Calculated properties

(001) tetragonal TaSTe surface [I-4m2, no. 119], 10.4 Å film by PBEsol -> mean distance to the nearest neighbour 2.535 Å, distance between the film's outermost nuclei 9.146 Å, shortest distance between two atoms 2.344 Å
(110) orthorhombic Ti<sub>2</sub>GeSi<sub>3</sub> surface [C222<sub>1</sub>, no. 20], 6.0 Å film by PBEsol -> mean distance to the nearest neighbour 2.497 Å, distance between the film's outermost nuclei 5.140 Å, shortest distance between two atoms 2.466 Å
(11-20) trigonal Mg<sub>3</sub>SSe<sub>2</sub> surface [P3m1, no. 156], 4.1 Å film by r2SCAN -> mean distance to the nearest neighbour 2.418 Å, distance between the film's outermost nuclei 2.692 Å, shortest distance between two atoms 2.330 Å
(110) tetragonal FeMnVTi surface [P4mm, no. 99], 6.1 Å film by PBEsol (remark: doubtful) -> mean distance to the nearest neighbour 2.397 Å, distance between the film's outermost nuclei 4.292 Å, shortest distance between two atoms 2.338 Å
(100) monoclinic Zn<sub>2</sub>Mg<sub>3</sub>O<sub>5</sub> surface [C2/m, no. 12], 13.1 Å film by PBE -> mean distance to the nearest neighbour 2.032 Å, distance between the film's outermost nuclei 12.20 Å, shortest distance between two atoms 1.877 Å
bridgmanite (MgSiO<sub>3</sub>) [Pnma, no. 62], (100)-oriented surface, 9.9 Å film by PBEsol -> mean distance to the nearest neighbour 1.791 Å, distance between the film's outermost nuclei 9.364 Å, shortest distance between two atoms 1.669 Å
(11-20) rhombohedral Pb<sub>2</sub>CdHg<sub>2</sub>Ni surface [R-3m, no. 166], 9.3 Å film by PBEsol -> mean distance to the nearest neighbour 2.687 Å, distance between the film's outermost nuclei 7.752 Å, shortest distance between two atoms 2.571 Å
trigonal WSSe [P-3m1, no. 164], sheet, 2 layers by PBE+D3(BJ) -> mean distance to the nearest neighbour 2.453 Å, height between the outermost atoms 9.445 Å, mean spacing of the layers 6.127 Å
(001) orthorhombic Ta<sub>2</sub>ZrC<sub>3</sub> surface [Immm, no. 71], 14.5 Å film by PBE -> mean distance to the nearest neighbour 2.225 Å, distance between the film's outermost nuclei 12.95 Å, shortest distance between two atoms 2.118 Å
(110) tetragonal Al<sub>2</sub>AgCo surface [P4/mmm, no. 123], 4.0 Å film by PBEsol -> mean distance to the nearest neighbour 2.505 Å, distance between the film's outermost nuclei 2.139 Å, shortest distance between two atoms 2.406 Å
AgInS2 [Pna21], (010) surface, 16.3 Å film by r2SCAN -> mean distance to the nearest neighbour 2.470 Å, distance between the film's outermost nuclei 15.37 Å, shortest distance between two atoms 2.349 Å
Cd2SeS [Pmn21], (100) surface, 4.3 Å film by r2SCAN -> mean distance to the nearest neighbour 2.500 Å, distance between the film's outermost nuclei 2.722 Å, shortest distance between two atoms 2.465 Å
In<sub>4</sub>Al<sub>2</sub>Te<sub>3</sub>Se<sub>3</sub>, sheet by r2SCAN -> mean distance to the nearest neighbour 2.612 Å, height between the outermost atoms 5.434 Å, lattice constant a 4.105 Å, lattice constant b 21.27 Å, mean distance from In to its 4 nearest neighbours 2.735 Å, mean distance from Al to its 4 nearest neighbours 2.632 Å
(11-20) trigonal TiSi<sub>3</sub>C<sub>4</sub> surface [P3m1, no. 156], 7.8 Å film by PBEsol -> mean distance to the nearest neighbour 1.851 Å, distance between the film's outermost nuclei 6.691 Å, shortest distance between two atoms 1.776 Å
(0001) hexagonal GaRu<sub>3</sub> surface [P6<sub>3</sub>/mmc, no. 194], 10.8 Å film by PBEsol -> mean distance to the nearest neighbour 2.602 Å, distance between the film's outermost nuclei 9.032 Å, shortest distance between two atoms 2.573 Å
MgSb2O6 [P42/mnm], (100) surface, 4.7 Å film by r2SCAN -> mean distance to the nearest neighbour 1.930 Å, distance between the film's outermost nuclei 4.466 Å, shortest distance between two atoms 1.866 Å
MgRuN2 [R3m], (11-20) surface, 8.2 Å film by PBE -> mean distance to the nearest neighbour 1.903 Å, distance between the film's outermost nuclei 6.864 Å, shortest distance between two atoms 1.769 Å
beta-Ga2O3 [C2/m], (001) surface, 5.7 Å film by PBE -> mean distance to the nearest neighbour 1.853 Å, distance between the film's outermost nuclei 4.656 Å, shortest distance between two atoms 1.819 Å
WMoN [Imma], (110) surface, 4.5 Å film by PBE -> mean distance to the nearest neighbour 1.991 Å, distance between the film's outermost nuclei 3.262 Å, shortest distance between two atoms 1.938 Å
Pb3Se2Te [Immm], (001) surface, 19.8 Å film by r2SCAN -> mean distance to the nearest neighbour 3.007 Å, distance between the film's outermost nuclei 17.73 Å, shortest distance between two atoms 2.916 Å
β-Sn3N4 [P63/m], (0001) surface, 8.6 Å film by PBEsol -> mean distance to the nearest neighbour 2.012 Å, distance between the film's outermost nuclei 7.638 Å, shortest distance between two atoms 1.956 Å
TiAl3, (100) film, about 10 Å thick, with Ag for the outermost Al by PBE -> mean distance to the nearest neighbour 2.727 Å, height between the outermost atoms 7.997 Å, distance from a replaced site to the nearest atom of the rest of the film 2.768 Å
(11-20) trigonal GaInScN<sub>3</sub> surface [P3m1, no. 156], 6.3 Å film by PBEsol -> mean distance to the nearest neighbour 2.035 Å, distance between the film's outermost nuclei 4.934 Å, shortest distance between two atoms 1.908 Å
Tl2AlInSe4 [I-42m], (100) surface, 8.0 Å film by r2SCAN -> mean distance to the nearest neighbour 2.653 Å, distance between the film's outermost nuclei 6.766 Å, shortest distance between two atoms 2.395 Å